According to r2SCAN, amorphous SiO2/largely crystalline HfO2 with a mixed oxide layer of 50% Bi and 50% La (remark: a learned potential made the glass) has a threshold shift of -0.727 V, an added thickness of 3.036 Å and an energy per cation from its crystalline oxide of -0.474 eV. According to r2SCAN, the ScRh3–BeTe(110) interface has an interface energy of -0.14 J/m². According to r2SCAN+rVV10 with HSE06 band edges, SiO2(100) [I-42d] covered by ZrTe3(001) (remark: this method failed a lab check: a barrier's change between two metals on one substrate) has an electron barrier of 2.84 eV and a hole barrier of 4.99 eV. According to r2SCAN+rVV10, SrF2(110) deposited on AlInN2(100) [wurtzite (11-20)] has a work of separation of 1.05 J/m², a shortest distance across of 1.78 Å and an interface dipole of -2.60 eV. At the r2SCAN+rVV10 level, ZnAs(010) deposited on Sr3V2O8(01-12) shows a work of separation of 0.75 J/m², a shortest distance across of 1.94 Å and an interface dipole of 1.06 eV. According to r2SCAN+rVV10 with HSE06 band edges, SiGe(110) covered by AuSn(0001) (remark: this method failed a lab check: a barrier's change between two metals on one substrate) has an electron barrier of 0.91 eV and a hole barrier of 0.10 eV. At the r2SCAN+rVV10 with HSE06 band edges level, the AlP(110)/AlInP2(112) [zincblende (110)] interface shows a valence offset (film less substrate) of -0.54 eV and a conduction offset (film less substrate) of -0.46 eV. According to r2SCAN+rVV10, SrZnO2(001) deposited on MgAl2O4(111) has a work of separation of 2.45 J/m², a shortest distance across of 1.75 Å and an interface dipole of 1.30 eV. At the r2SCAN+rVV10 level, TiN(001) deposited on rutile-structured OsO2(110) shows a spacing of 1.58 Å. At the r2SCAN level, the Pt3Pb–InAlAs2(001) interface shows an interface energy of -0.26 J/m². At the r2SCAN+rVV10 level, MoO3(100) deposited on P(010) shows a work of separation of 0.26 J/m², a shortest distance across of 2.96 Å and an interface dipole of 1.74 eV. At the r2SCAN+rVV10 level, RuAl(110) deposited on monoclinic tungsten trioxide-structured WO3(001) shows a spacing of 1.17 Å. According to r2SCAN+rVV10, P4mm BaTiO3(110) on Fm-3m CaF2(110) has a work of separation of 1.14 J/m², a shortest distance across of 2.24 Å and an interface dipole of 1.42 eV. According to r2SCAN+rVV10, LuIr2(100) deposited on perovskite CaSnO3(100) (remark: this method failed a lab check: work of separation) has a work of separation of 2.86 J/m². According to HSE06, the CuAlTe2(001)/CdSnAs2(100) interface, lattice match 2 (remark: not checked against measurements) has a valence offset (film less substrate) of 0.34 eV and a conduction offset (film less substrate) of 2.26 eV. At the HSE06 + spin-orbit coupling level, Ga0.25In0.75P/InP on a (110) InP substrate shows an electron barrier from the first layer into the second of 0.046 eV, a hole barrier from the first layer into the second of 0.076 eV, a computed first layer's gap of 1.262 eV and a computed second layer's gap of 1.384 eV.